one-shot HSE06 on r²SCAN+rVV10 orbitals and geometries run on freestanding (001)-oriented HfO2 thin film 12 cation layers thick, cut from the ferroelectric orthorhombic Pca2_1 phase, polar axis c, with 1 × (OH⁻ added on the positive face and H⁺ added on the negative face) per 26 Å² cell (remark: not checked against measurements) finished: γ_surf (mean of both faces, relative to the crystal and free H2O at 0 K) = 1.30 J/m², energy above the monoclinic bulk (space group P21/c), with H2O referenced to the free molecule at 0 K = 248.8 meV per cation, energy of the parent bulk crystal relative to the bulk monoclinic (P21/c) phase = 71.9 meV per cation
r²SCAN on r²SCAN+rVV10 geometries run on freestanding (100)-oriented Hf0.5Zr0.5O2 thin film 6 cation layers thick, cut from the ferroelectric orthorhombic Pca2_1 phase, polar axis c, Hf and Zr in alternate planes, with 1 H2O taken up on each face per 26 Å² cell (remark: the same calculation in r2SCAN+rVV10 missed its lab check) finished: γ_surf (mean of both faces, relative to the crystal and free H2O at 0 K) = 0.41 J/m², mean H2O uptake energy per molecule, relative to the adsorbate-free film (negative if downhill) = -1.900 eV
LDA on r²SCAN+rVV10 geometries run on free-standing (-111) slab of monoclinic (P21/c) ZrO2 with 5 cation layers, in-plane lattice relaxed, with areas as cut, bare (remark: not checked against measurements) finished: γ_surf (mean of both faces) = 1.21 J/m², relative energy ΔE referenced to monoclinic P21/c bulk = 333.7 meV per cation, absolute electrostatic potential energy difference between the vacuum regions on either side of the slab = 0.00 eV
PBEsol on r²SCAN+rVV10 geometries run on 6-cation-layer free-standing (10-10) slab of hexagonal wurtzite AlN (P63mc), 2×1 cell, with 3 H2O taken up on each face per 31 Å² cell (remark: the same calculation in r2SCAN+rVV10 missed its lab check) finished: γ_surf (mean of both faces, relative to the crystal and free H2O at 0 K) = -1.57 J/m², mean H2O uptake energy per molecule, relative to the adsorbate-free film (negative if downhill) = -2.515 eV
r²SCAN on r²SCAN+rVV10 geometries run on unsupported orthorhombic SnO2(110) film (α-PbO2 type, Pbcn, 6 cation layers), indexed on a 4.7 × 5.7 × 5.2 Å cell, bare (remark: not checked against measurements) finished: γ_surf (mean of both faces) = 1.51 J/m², energy relative to bulk rutile (P42/mnm) = 354.7 meV per cation, energy of the parent bulk crystal relative to bulk rutile (P42/mnm) = 50.4 meV per cation, absolute electrostatic potential energy difference between the vacuum regions on either side of the slab = 0.00 eV
PBEsol on r²SCAN+rVV10 geometries run on substrate-free TiO2 film (tetragonal rutile, P42/mnm) with (110) orientation and 4 layers of cations, 2×1 cell, with 1 × (O replaced by 2 F) on each face per 38 Å² cell (remark: not checked against measurements) finished: γ_surf (mean of both faces, relative to the crystal and free HF and H2O at 0 K) = -0.04 J/m², E_sub per substitution of 2 F for one O on the pristine slab, using HF and producing H2O (negative when energetically favoured) = -1.334 eV, absolute electrostatic potential energy difference between the vacuum regions on either side of the slab = 0.00 eV
LDA on r²SCAN+rVV10 geometries run on 8-cation-layer CeO2(110) slab (fluorite, Fm-3m) in vacuum, with 2 HF taken up on each face per 42 Å² cell (remark: not checked against measurements) finished: γ_surf (mean of both faces, relative to the crystal and free HF at 0 K) = 0.00 J/m², energy relative to the bulk cubic (fluorite, Fm-3m) phase and free HF at 0 K = 1.3 meV per cation, mean HF uptake energy per molecule, relative to the adsorbate-free film (negative if downhill) = -1.738 eV
r²SCAN+rVV10 on rescaled PBEsol geometries run on NTi (335) [Fm-3m], unreconstructed, vicinal to N-ended (111), second lowest-energy edge termination in PBEsol at midway chemical potentials, whose least coordinated atom is Ti with 3 neighbours, with 1.3 fewer N atoms per period than the crystal and its terraces would have (remark: not checked against measurements; a single point with large forces left, so relaxing it would change the energy; run without spin, though a magnetic state lies lower) finished: γ_surf (chemical potentials midway between the pure elements' limits) = 3.32 J/m²